DFT results

With r2SCAN+rVV10, we obtain for an excess electron self-trapped as a small polaron in ordered InAs0.5P0.5 (space group I-42d) (remark: no self-trapped carrier was found) an E_trap of 0.00 eV. Calculations on a self-trapped hole in BaCu2GeS4 (space group P3121) with r2SCAN meta-GGA (remark: no self-trapped carrier was found) yield an E_trap of 0.00 eV. With r2SCAN+rVV10, we obtain for a self-trapped electron in In4As3P (space group Pmm2) (remark: no self-trapped carrier was found) an E_trap of 0.00 eV. With r2SCAN meta-GGA, we obtain for an excess electron self-trapped as a small polaron in ilmenite-type magnesium metagermanate (space group R-3) (remark: no self-trapped carrier was found) an E_trap of 0.00 eV. Calculations on an excess electron self-trapped as a small polaron in SrCa5O6 (space group C2/m) with r2SCAN meta-GGA (remark: no self-trapped carrier was found) yield an E_trap of 0.00 eV. Calculations on a self-trapped hole in K2Zr(BO3)2 (space group R-3m) with r2SCAN meta-GGA yield an E_trap of 0.45 eV, a height of the level above the top of the valence band of 1.56 eV, a lattice deformation energy of 1.11 eV and a hopping barrier of 0.22 eV. Calculations on an excess electron self-trapped as a small polaron in CuZn3InS5 (space group P1) with r2SCAN meta-GGA (remark: no self-trapped carrier was found) yield an E_trap of 0.00 eV. Calculations on a self-trapped electron in Cs2LiScCl6 (space group R-3m) with r2SCAN+rVV10 yield an E_trap of 0.75 eV, an Ec − Et of 1.63 eV and a lattice deformation energy of 0.88 eV. Calculations on a self-trapped hole (STH) in niobium oxytrifluoride (NbOF3) (space group Cmcm) with r2SCAN+rVV10 yield an E_trap of 0.98 eV, a height of the level above the top of the valence band of 3.43 eV, a lattice deformation energy of 2.45 eV and a hopping barrier of 0.24 eV. With r2SCAN meta-GGA, we obtain for a self-trapped hole in SrMgNiH4 (space group P213) an E_trap of 0.25 eV, a height of the level above the top of the valence band of 0.62 eV and a lattice deformation energy of 0.37 eV. With r2SCAN meta-GGA, we obtain for a self-trapped electron in CaIr2P2 (space group P3221) (remark: no self-trapped carrier was found) an E_trap of 0.00 eV. With r2SCAN meta-GGA, we obtain for a self-trapped hole in Ba3HfF10 (space group Cmcm) an E_trap of 1.91 eV, a height of the level above the top of the valence band of 4.62 eV and a lattice deformation energy of 2.71 eV.